DFT results

Sr(OH)$_{2}$ (Pnma, No. 62) by r²SCAN → density 3.47 g/cc, E$_{compound}$ − E$_{competing}$ phases -53 meV atom⁻¹, atomisation energy per atom 4.40 eV atom⁻¹
LaTh$_{2}$Si$_{6}$ (P6/mmm, No. 191) by r²SCAN → density 6.85 g/cc, E$_{compound}$ − E$_{competing}$ phases 16 meV atom⁻¹, atomisation energy per atom 5.51 eV atom⁻¹, DOS(E$_{F}$) 0.47 per eV per atom
SbTeSe (C2/m, No. 12) by r²SCAN+rVV10 → density 5.96 g/cc, E$_{compound}$ − E$_{competing}$ phases 50 meV atom⁻¹, atomisation energy per atom 2.82 eV atom⁻¹
MnPd$_{3}$Cu$_{4}$ (Immm, No. 71) by r²SCAN → density 9.87 g/cc, E$_{compound}$ − E$_{competing}$ phases 15 meV atom⁻¹, atomisation energy per atom 4.11 eV atom⁻¹, DOS(E$_{F}$) 0.27 per eV per atom
NiRh$_{2}$S$_{4}$ (C2/m, No. 12) by r²SCAN → density 5.75 g/cc, E$_{compound}$ − E$_{competing}$ phases 66 meV atom⁻¹, atomisation energy per atom 4.43 eV atom⁻¹, DOS(E$_{F}$) 0.04 per eV per atom
BaCo$_{2}$Ge$_{2}$ (I4/mmm, No. 139) by GGA-PBEsol → density 7.07 g/cc, E$_{compound}$ − E$_{competing}$ phases 1 meV atom⁻¹, DOS(E$_{F}$) 0.34 per eV per atom
Th3SiBi2 (P-3m1) by r²SCAN → density 9.89 g/cc, E$_{compound}$ − E$_{competing}$ phases 12 meV atom⁻¹, atomisation energy per atom 5.30 eV atom⁻¹, DOS(E$_{F}$) 0.44 per eV per atom
ScHf4NbSi4 (P4/m) by r²SCAN → density 9.04 g/cc, E$_{compound}$ − E$_{competing}$ phases 30 meV atom⁻¹, atomisation energy per atom 6.28 eV atom⁻¹, DOS(E$_{F}$) 0.62 per eV per atom
YZr$_{4}$N$_{4}$ (C2/m, No. 12) by r²SCAN → density 6.72 g/cc, E$_{compound}$ − E$_{competing}$ phases 38 meV atom⁻¹, atomisation energy per atom 6.85 eV atom⁻¹, DOS(E$_{F}$) 0.44 per eV per atom
FeIrO4 (I41md) by r²SCAN → density 8.38 g/cc, E$_{compound}$ − E$_{competing}$ phases 13 meV atom⁻¹, atomisation energy per atom 5.04 eV atom⁻¹
KIO$_{4}$ (I4$_{1}$/a, No. 88) by r²SCAN → density 3.71 g/cc, E$_{compound}$ − E$_{competing}$ phases 78 meV atom⁻¹, atomisation energy per atom 3.00 eV atom⁻¹; vs observed: density 3.62 g/cm³ (tetragonal, 298 K)
ordered Sr$_{0.75}$Ca$_{0.25}$TiO$_{3}$ (Pm, No. 6) by r²SCAN → density 4.83 g/cc, E$_{compound}$ − E$_{competing}$ phases 10 meV atom⁻¹, atomisation energy per atom 6.45 eV atom⁻¹
Gd$_{5}$Y$_{3}$O$_{12}$ (I2$_{1}$2$_{1}$2$_{1}$, No. 24) by r²SCAN → density 6.69 g/cc, E$_{compound}$ − E$_{competing}$ phases 0 meV atom⁻¹, atomisation energy per atom 7.11 eV atom⁻¹
BaSO4-type NaBH$_{4}$ by r²SCAN → density 1.18 g/cc, E$_{compound}$ − E$_{competing}$ phases -82 meV atom⁻¹, atomisation energy per atom 3.15 eV atom⁻¹; vs observed: NaBH4 (Fm-3m): density 1.1 g/cm³
LaO(O2) (Cmcm) by r²SCAN+rVV10 → density 5.86 g/cc, E$_{compound}$ − E$_{competing}$ phases 43 meV atom⁻¹, atomisation energy per atom 5.57 eV atom⁻¹
Zr$_{5}$PS$_{4}$ (Immm, No. 71) by r²SCAN → density 5.60 g/cc, E$_{compound}$ − E$_{competing}$ phases 207 meV atom⁻¹, atomisation energy per atom 5.96 eV atom⁻¹, DOS(E$_{F}$) 0.49 per eV per atom
HfTi3N (Pm-3m) by r²SCAN → density 7.41 g/cc, E$_{compound}$ − E$_{competing}$ phases 134 meV atom⁻¹, atomisation energy per atom 5.80 eV atom⁻¹, DOS(E$_{F}$) 0.87 per eV per atom
h-BN (P6$_{3}$/mmc, No. 194) by r²SCAN+rVV10 → density 2.33 g/cc, atomisation energy per atom 6.96 eV atom⁻¹; vs observed: density 2.2 g/cm³ (hexagonal), cohesive energy 6.6 eV per atom (hexagonal)
Fe$_{13}$Ir$_{3}$ (Pm-3m, No. 221) by r²SCAN → density 10.86 g/cc, E$_{compound}$ − E$_{competing}$ phases 0 meV atom⁻¹, atomisation energy per atom 5.26 eV atom⁻¹, DOS(E$_{F}$) 0.36 per eV per atom
Ca2NBr (R-3m) by r²SCAN+rVV10 → density 3.60 g/cc, E$_{compound}$ − E$_{competing}$ phases -135 meV atom⁻¹, atomisation energy per atom 4.36 eV atom⁻¹
AgIn$_{2}$Te$_{3}$I (P1, No. 1) by r²SCAN+rVV10 → density 5.67 g/cc, E$_{compound}$ − E$_{competing}$ phases 39 meV atom⁻¹, atomisation energy per atom 2.86 eV atom⁻¹
Rb$_{3}$Au$_{2}$Br (I4/mmm, No. 139) by r²SCAN → density 4.82 g/cc, E$_{compound}$ − E$_{competing}$ phases 55 meV atom⁻¹, atomisation energy per atom 2.56 eV atom⁻¹
fcc Ag by r²SCAN → density 10.36 g/cc, atomisation energy per atom 2.87 eV atom⁻¹, DOS(E$_{F}$) 0.259 per eV per atom; vs observed: density 10.49 g/cm³ (cubic), cohesive energy 284.9 kJ/mol
Ti$_{2}$S$_{3}$ (C2/m, No. 12), without spin polarization by r²SCAN → density 3.65 g/cc, atomisation energy per atom 5.27 eV atom⁻¹, DOS(E$_{F}$) 0.608 per eV per atom; vs observed: Ti2S3 (hexagonal): density 3.56 g/cm³
Li$_{2}$CaI$_{4}$ (P4$_{1}$22, No. 91) by r²SCAN+rVV10 → density 3.87 g/cc, E$_{compound}$ − E$_{competing}$ phases 10 meV atom⁻¹, atomisation energy per atom 3.16 eV atom⁻¹
tetragonal BaWO$_{4}$ by r²SCAN → density 6.33 g/cc, E$_{compound}$ − E$_{competing}$ phases -88 meV atom⁻¹, atomisation energy per atom 6.42 eV atom⁻¹; vs observed: density 6.4 g/cm³ (tetragonal)
BaSr$_{2}$O$_{3}$ (Immm, No. 71) by r²SCAN → density 5.38 g/cc, E$_{compound}$ − E$_{competing}$ phases 25 meV atom⁻¹, atomisation energy per atom 5.24 eV atom⁻¹
barite-type CaSO$_{4}$ by r²SCAN → density 3.20 g/cc, E$_{compound}$ − E$_{competing}$ phases 44 meV atom⁻¹, atomisation energy per atom 5.08 eV atom⁻¹; vs observed: CaSO4 (CaSO4 II (anhydrite), Cmcm): density 2.96 g/cm³; CaSO4 (Cmcm): cohesive energy 2887.8 kJ/mol (298.15 K, enthalpy of atomisation at 298 K)
Hf5Ga3 (I4/mcm) by GGA-PBEsol → density 12.07 g/cc, E$_{compound}$ − E$_{competing}$ phases 59 meV atom⁻¹, DOS(E$_{F}$) 0.99 per eV per atom
Sc12Ni5Bi (Immm) by r²SCAN → density 4.82 g/cc, E$_{compound}$ − E$_{competing}$ phases -11 meV atom⁻¹, atomisation energy per atom 4.49 eV atom⁻¹, DOS(E$_{F}$) 0.81 per eV per atom
Zr$_{5}$CuSb$_{3}$ (P6$_{3}$/mcm, No. 193) by r²SCAN → density 7.85 g/cc, E$_{compound}$ − E$_{competing}$ phases -60 meV atom⁻¹, atomisation energy per atom 5.20 eV atom⁻¹, DOS(E$_{F}$) 0.48 per eV per atom
ordered Ba$_{0.75}$Ca$_{0.25}$O (Amm2, No. 38) by r²SCAN → density 5.34 g/cc, E$_{compound}$ − E$_{competing}$ phases 103 meV atom⁻¹, atomisation energy per atom 5.22 eV atom⁻¹